DFT results

[r2SCAN with HSE06 band edges] Zn2GeSiN4 [P21, monoclinic], Si vacancy (remark: further charges may be stable): no. of unpaired electrons for defect charge +2 = 0.00, no. of unpaired electrons for defect charge +1 = 1, no. of unpaired electrons for defect charge 0 = 0.00, no. of unpaired electrons for defect charge -2 = 2, no. of unpaired electrons for defect charge -3 = 1, no. of unpaired electrons for defect charge -4 = 0.00
[DD-RSH-CAM] rutile hafnium oxide, Al-on-Hf substitution (remark: further charges may be stable): charge-state transition level (+/0) referenced to the VBM = 1.24 eV, donor ionization energy (+/0) = 5.62 eV, acceptor ionization energy (0/-) = 1.68 eV, charge-state transition level (0/-) under the CBM = 5.18 eV